Computed values

product complex of the gas-phase silylation Ti(N(CH3)2)4 + SiH4 → Ti(N(CH3)2)3(SiH3) + HN(CH3)2, calculated as a singlet by ωB97M-V//ωB97X-D3(BJ) (remark: not checked against measurements) -> ΔH_298 with respect to the isolated reactants 40.3 kJ/mol
intermediate complex in the gas-phase oxidative addition reaction of Ni(CO)3 with HI yielding NiHI(CO)3, on the singlet surface, new bonds made with the old ones still present by r2SCAN-D4//ωB97X-D3(BJ) (remark: not checked against measurements) -> ΔH_298 with respect to the isolated reactants -41.7 kJ/mol
the reactant complex of the gas-phase abstraction TaF5 + SiCl3 → TaF4 + SiCl3F, doublet by PW6B95-D3(BJ)//ωB97X-D3(BJ) (remark: not checked against measurements; strong spin-orbit coupling is left out) -> ΔH_298 with respect to the isolated reactants -24.4 kJ/mol
post-reaction complex of the ligand exchange RhCl3 + Al(CH3)3 → Rh(CH3)Cl2 + Al(CH3)2Cl in the gas phase, calculated as a singlet by r2SCAN-D4//ωB97X-D3(BJ) (remark: not checked against measurements; a ground state's spin is unsure) -> ΔH_298 with respect to the isolated reactants -351.3 kJ/mol
reactant adduct in the vapor-phase ligand-exchange step MoO2F2 + Zn(C2H5)2 → MoO2(C2H5)F + Zn(C2H5)F, calculated as a singlet by r2SCAN-D4//ωB97X-D3(BJ) (remark: not checked against measurements) -> ΔH_298 with respect to the isolated reactants -20.0 kJ/mol
post-reaction complex of the ligand exchange TiF4 + Zn(C2H5)2 → Ti(C2H5)F3 + Zn(C2H5)F in the gas phase, calculated as a singlet by PBE0-D3(BJ)//ωB97X-D3(BJ) (remark: not checked against measurements) -> ΔH_298 with respect to the isolated reactants -24.3 kJ/mol
pre-reaction complex of the gas-phase protolysis MoOF4 + N2H4 → MoO(NH2NH)F3 + HF, calculated as a singlet by PW6B95-D3(BJ)//ωB97X-D3(BJ) (remark: not checked against measurements) -> ΔH_298 with respect to the isolated reactants -93.2 kJ/mol
intermediate of the proton-transfer (protolysis) reaction RhCl(PF3)2 + N2H4 → Rh(NH2NH)(PF3)2 + HCl in the gas phase, singlet electronic state, H still bonded to N and Rh newly bonded to N, no other reacting bonds present by PBE0-D3(BJ)//ωB97X-D3(BJ) (remark: not checked against measurements) -> ΔH_298 with respect to the isolated reactants -64.0 kJ/mol
reactant adduct in the vapor-phase ligand-exchange step SnCl2 + Zn(C2H5)2 → Sn(C2H5)Cl + Zn(C2H5)Cl, calculated as a singlet by r2SCAN-D4//ωB97X-D3(BJ) (remark: not checked against measurements) -> ΔH_298 with respect to the isolated reactants -38.8 kJ/mol
product complex of the gas-phase protolysis CoCp2 + CH3OH → Co(CH3O)Cp + CpH, calculated as a doublet by PBE0-D3(BJ)//ωB97X-D3(BJ) (remark: not checked against measurements) -> ΔH_298 with respect to the isolated reactants 51.3 kJ/mol
reactant complex of the gas-phase reaction Si(CH3)3(NHSi(CH3)3) + Si(NH2)4 → Si(CH3)3(NHSi(NH2)3) + Si(CH3)3(NH2), singlet; second reactant: a molecular model of an amino group; surface modeled: silicon nitride by r2SCAN-D4//ωB97X-D3(BJ) (remark: not checked against measurements) -> ΔH_298 with respect to the isolated reactants -28.0 kJ/mol
post-reactive complex for RhCl(PF3)2 + Si2H6 → Rh(SiH3)(PF3)2 + SiH3Cl (silylation, gas phase), calculated as a singlet by PBE0-D3(BJ)//ωB97X-D3(BJ) (remark: not checked against measurements) -> ΔH_298 with respect to the isolated reactants -144.2 kJ/mol
reactant complex of the gas-phase abstraction Ru(cymene)(chd) + H → Ru(cyclo[C(C(CH3)2)CHCHC(CH3)CHCH])(chd) + H2, doublet; chd: 1,3-cyclohexadiene, cymene: p-cymene by PW6B95-D3(BJ)//ωB97X-D3(BJ) (remark: not checked against measurements) -> ΔH_298 with respect to the isolated reactants -77.5 kJ/mol
pre-reaction complex of the gas-phase protolysis MoCl5 + HCOOH → Mo(HCOO)Cl4 + HCl, calculated as a doublet by ωB97M-V//ωB97X-D3(BJ) (remark: not checked against measurements) -> ΔH_298 with respect to the isolated reactants -70.9 kJ/mol
reaction intermediate of Ga(CH3)3 + AlH3 → GaH(CH3)2 + AlH2(CH3) (ligand exchange, gas phase), on the singlet surface, new bonds made with the old ones still present by PW6B95-D3(BJ)//ωB97X-D3(BJ) (remark: not checked against measurements) -> ΔH_298 with respect to the isolated reactants -103.8 kJ/mol
gas-phase complex formed by MoOCl4 and Si(OCH3)(OSiH3)3 before they react to give MoO(OSi(OSiH3)3)Cl3 with loss of CH3Cl, singlet; second reactant: a molecular model of a methoxy group; surface modeled: silica by PBE0-D3(BJ)//ωB97X-D3(BJ) (remark: not checked against measurements) -> ΔH_298 with respect to the isolated reactants -56.4 kJ/mol
the product complex of the gas-phase ligand exchange SiHCl3 + Al(CH3)3 → SiHCl2CH3 + Al(CH3)2Cl, singlet by PW6B95-D3(BJ)//ωB97X-D3(BJ) (remark: not checked against measurements) -> ΔH_298 with respect to the isolated reactants -131.8 kJ/mol
pre-reaction complex for the gas-phase abstraction reaction NbF5 + H → NbF4 + HF, calculated as a doublet by PW6B95-D3(BJ)//ωB97X-D3(BJ) (remark: not checked against measurements) -> ΔH_298 with respect to the isolated reactants -0.4 kJ/mol
post-reaction complex of the ligand exchange SiHCl3 + Al(C2H5)3 → SiHCl2CH2CH3 + Al(C2H5)2Cl in the gas phase, calculated as a singlet by PBE0-D3(BJ)//ωB97X-D3(BJ) (remark: not checked against measurements) -> ΔH_298 with respect to the isolated reactants -149.3 kJ/mol
reactant complex of the gas-phase oxidative addition Ru(PhEt) + NH3 → RuH(PhEt)(NH2), triplet; PhEt: ethylbenzene by ωB97M-V//ωB97X-D3(BJ) (ωB97X-V for some structures) (remark: not checked against measurements) -> ΔH_298 with respect to the isolated reactants -90.8 kJ/mol
pre-reaction complex of the gas-phase protolysis TiCl4 + N2H4 → Ti(NH2NH)Cl3 + HCl, calculated as a singlet by ωB97M-V//ωB97X-D3(BJ) (remark: not checked against measurements) -> ΔH_298 with respect to the isolated reactants -74.7 kJ/mol
reactant complex of the gas-phase oxygen transfer MoI4 + N2O → MoOI4 + N2, spin triplet by PW6B95-D3(BJ)//ωB97X-D3(BJ) (remark: not checked against measurements) -> ΔH_298 with respect to the isolated reactants -8.9 kJ/mol
product complex of the gas-phase ligand exchange Ir(acac)(CO)2 + AlH3 → IrH(CO)2 + AlH2(acac), singlet; acac: acetylacetonate by PW6B95-D3(BJ)//ωB97X-D3(BJ) (remark: not checked against measurements) -> ΔH_298 with respect to the isolated reactants -141.0 kJ/mol
precursor complex for gas-phase formation of W(NH2)(OH)F4 by addition of WOF4 and NH3, calculated as a singlet by r2SCAN-D4//ωB97X-D3(BJ) (remark: not checked against measurements) -> ΔH_298 with respect to the isolated reactants -68.0 kJ/mol